{"formula": "SrHfO3 (strontium hafnium oxide)", "sg": "Cmcm", "case": "(010) surface, top layer Sr2O2, then O, from the bulk band edges", "xc": "r2SCAN", "VBM depth below vacuum [eV]": 4.42}
{"formula": "chalcopyrite-type CuN2P", "case": "Cu_i defect", "xc": "r2SCAN with HSE06 band edges", "remark": "further charges may be stable", "transition level ε(-1/+1) measured from the VBM [eV]": 3.16, "transition level ε(-1/+1) measured down from the CBM [eV]": 0.13}
{"formula": "(001)-oriented In2NiY surface", "sg": "Cmcm", "case": "top layer In, then YNi", "xc": "r2SCAN", "surface energy σ [J/m^2]": 1.42}
{"formula": "As6Ca5Ga2", "sg": "Pbam", "case": "Ge_As defect, site 4h at 0.02 0.41 0.5, in the growth that favours it most", "xc": "r2SCAN with HSE06 band edges", "remark": "further charges may be stable", "formation energy for EF in the middle of the band gap [eV]": 0.47}
{"formula": "(101)-oriented ordered Sn0.25Ge0.75 surface", "sg": "P-4m2", "case": "top layer Ge, then Ge and SnGe", "xc": "r2SCAN", "vacuum work function [eV]": 4.82}
{"formula": "YLaO3", "sg": "Ia-3", "case": "disordered solid solution", "xc": "r2SCAN", "average nearest-neighbor distance d(Y–O) [angstrom]": 2.31, "average nearest-neighbor distance d(La–O) [angstrom]": 2.43}
{"formula": "(100)-oriented AlRu2Sn surface", "sg": "Fm-3m", "case": "top layer a half-occupied layer of Ru, then AlSn", "xc": "r2SCAN", "direction-averaged surface stress (tensile positive) [N/m]": 1.5}
{"formula": "Mg2HgS3", "sg": "Fdd2", "case": "S on Hg's site, in the growth that favours it most", "xc": "r2SCAN with HSE06 band edges", "remark": "further charges may be stable", "formation energy for EF in the middle of the band gap [eV]": 1.93}
{"formula": "olivine-type GeMg2S4", "case": "Li_Mg defect, site 4c at 0.23 0.25 0.5", "xc": "r2SCAN with HSE06 band edges", "remark": "further charges may be stable", "transition level ε(-1/+1) measured from the VBM [eV]": 0.71, "transition level ε(-1/+1) measured down from the CBM [eV]": 2.78}
{"formula": "(0001)-oriented CSe2Ta2 surface", "sg": "P-3m1", "case": "top layer Se, then Ta", "xc": "r2SCAN+rVV10", "cleavage energy [meV/Å²]": 26.0, "direction-averaged surface stress (tensile positive) [N/m]": 0.0}
{"formula": "Ga4As3P", "sg": "P-43m", "case": "P on Ga's site, in the growth that favours it most", "xc": "r2SCAN with HSE06 band edges", "formation energy for EF in the middle of the band gap [eV]": 2.12}
{"formula": "N6ScY5", "sg": "C2/m", "case": "Zr_Y defect, site 4g at 0 0.34 0", "xc": "DD-RSH-CAM", "transition level ε(0/+1) measured from the VBM [eV]": 1.07, "donor ionization energy (0/+1) [eV]": 0.00}